According to PET-OMat-S (machine-learned potential), LuNi2Sb [P63/mmc, #194] has a cell volume per atom of 16.9 Å³/atom.